Simulation summary

compound & space group & system & functional & remark & result \\
\hline
amorphous ternary oxide containing indium and zinc in a mole ratio of 5 to 1 & - & O atom (bonded to 3 In; to 4 In without the defect; 2.87 Å from the defect) at interstitial H (charge -1; as H on metal; nearest metals In at 1.9 Å, In at 1.9 Å, In at 3.2 Å, In at 3.2 Å and In at 3.5 Å) & r2SCAN & such values missed their lab check; a learned potential made the glass; usually not the lowest form at this charge; includes a lasting rearrangement of the glass & ¹⁷O NMR quadrupolar coupling parameter C_Q 3.00 MHz; EFG tensor asymmetry 0.52 \\
amorphous SiO₂ (4.1 OH/nm²) & - & etch step (*O)3SiF + HF(g) + NH3(g) → (*O)2SiF2 + *OH + NH3(g) (HF breaking the Si-O back bond, with NH3 as the proton's relay), starting geometry around one Si atom: Si-F bond of 1.59 Å, Si-O bonds of 1.60, 1.63 and 1.63 Å, in a cell of 1.45 nm² & r2SCAN+rVV10 & not checked against measurements; a proton is already shared or passed in the adsorbed state; one patch of a glass that a learned potential made; one site of one small amorphous model; the reference surface relaxed to a lower form; the surface is metastable, as it has a lower form & total binding energy of the two co-adsorbed molecules before reaction (negative if bound) -1.75 eV \\
single N adatom on uncoated TaC(100) & - & - & transition-state theory on RPBE with r2SCAN+rVV10's prefactor & the same calculation in r2SCAN+rVV10 missed its lab check on barriers & hopping rate per path in the easiest direction at 25 °C 3.4e-11 s⁻¹; hopping rate per path in the easiest direction at 100 °C 1.9e-06 s⁻¹; hopping rate per path in the easiest direction at 250 °C 0.49 s⁻¹; hopping rate per path in the easiest direction at 400 °C 510 s⁻¹ \\
an O vacancy with added NH near the interface of amorphous SiO2 on amorphous InGaZnO4 & - & 2.2 Å into the amorphous InGaZnO4 from interface 1 & TASK & one site in one model; shallow levels aren't counted; the passivant doesn't stay bonded at the defect; a nearby site is lower; a lower state of another sort isn't counted; includes a wider rearrangement of the stack; a more oxidized form may be more stable & stable charge state q at E_F = E_V (amorphous InGaZnO₄) 6 e; equilibrium charge state at E_F = E_C in a-InGaZnO₄ 0.00 e \\
rhombohedral indium gallium zinc oxide & R3m, rhombohedral & Sr at the Ga position & r2SCAN & - & number of unpaired electrons (q = +1) 0.0 \\
InP & F-43m & Ge on P's site at the In core of the 30° Shockley partial, Burgers vector 1/6⟨112⟩, line along ⟨110⟩, glide plane (111), core structure: glide set, with its core atoms paired along the line, one defect per 16.7 Å of line & HSE06 on r2SCAN geometries & not checked against measurements & lowest-formation-energy charge state in the dislocation core, E_F − E_V = 65% of E_g 1 e; stable q (bulk site, E_F 65% of the way from VBM to CBM) -1 e; charge transition level ε(0/-1) in the bulk, relative to the VBM 0.22 eV \\
the aqueous cleavage of the Ge-O bond of GeF3-OSiH3 (a cluster model of SiGe's oxide) by HF & - & 3 further explicit waters, etchant at 1 mol/L, associative path & LC-ωPBE-D3(BJ)/SMD//B3LYP-D4 & this method missed its lab check; no saddle was found, so a constrained structure stands in for it & G(TS1) − ΣG(isolated reactants) at 25 °C (Ge–F bond formation and 2 H transfers) 31.7 kJ mol⁻¹ \\
O on N's site beside O on N's site in free-standing monolayer h-BN & - & - & r2SCAN+rVV10 & such values missed their lab check & double donor level (2+/+) above E_v 0.31 eV; ε(+2/+1) vs. vacuum -5.73 eV; donor level (+/0) above E_v 1.96 eV; ε(+1/0) vs. vacuum -4.08 eV; acceptor ionization energy (0/-) 4.90 eV; ε(0/-1) vs. vacuum -1.14 eV \\
amorphous ternary oxide containing gallium and zinc in a mole ratio of 2 to 1 & - & Zn atom (bonded to 4 O at 1.91 to 2.05 Å), pristine structure from quench run 6 & HSE06 on r2SCAN geometries & such values missed their lab check; a learned potential made the glass & ⁶⁷Zn C_Q 22.8 MHz \\
intermediate minimum on the potential energy surface for the gas-phase ligand exchange Pt(CH₂CHCH₂)₂ + SiCl(CH₃)₃ → Pt(CH₂CHCH₂)Cl + Si(CH₂CHCH₂)(CH₃)₃ & - & singlet, containing the reactant's Pt–C bond and the product's Pt–Cl bond but no other reacting bond & ωB97X-D3(BJ) & - & entropy change from the isolated reactants at 298 K and 1 bar -161.5 J/(mol K); Pt–Si distance for the extra bond between the two reactants 2.32 angstrom; order of the additional platinum-silicon bond between the two reacting species from Mayer analysis 0.80; total Hirshfeld charge of the reactant 1 fragment 0.29 e \\
bare GaN(10-10) & - & etch step CCl4(g) → CCl3 (on 2 Ga) + Cl (on 1 Ga), where the CCl3 is held only through its Cl, with no bond from its C to the surface (CCl4 breaking its C-Cl bond), 0.99 nm² cell & r2SCAN+rVV10 & a structure isn't fully relaxed; charges from the smooth valence density & Bader effective charge of the reacting Ga atom at the reaction's saddle point 1.61 e; Bader effective charge of the reacting N atom at the reaction's saddle point -1.50 e; Bader effective charge of the reacting C atom at the reaction's saddle point 0.40 e; Bader effective charge of the reacting Cl atom at the reaction's saddle point -0.55 e \\
atomic Au on a single PtS₂ sheet (1T polytype, isolated adatom) & - & - & rev-vdW-DF2 & the same calculation in r2SCAN+rVV10 missed its lab check on barriers & minimum activation energy for surface diffusion by hopping 0.177 eV \\